According to ωB97X-D3(BJ), the gas-phase oxidative addition Mo(EtCp)2 + NH3 → MoH(EtCp)2(NH2) has a N-H distance (broken bond, in the product) of 2.37 Å, a N-H Mayer bond order (broken bond, in the product) of 0.00, a Mo-N distance (new bond in the product) of 2.08 Å, a Mo-N Mayer bond order (new bond in the product) of 0.92, a Mo-H distance (new bond in the product) of 1.66 Å and a Mo-H Mayer bond order (new bond in the product) of 0.83.